At the r2SCAN level, a Ga atom (bonded to 4 O at 1.85 to 1.88 Å) in low-density amorphous InGaZnO4 (5.24 g/cm³) (pristine structure from quench run 1) (remark: such values missed their lab check; a learned potential made the glass) shows a C_Q (e²qQ/h) of ⁷¹Ga of 4.8 MHz and an EFG asymmetry parameter η of 0.67.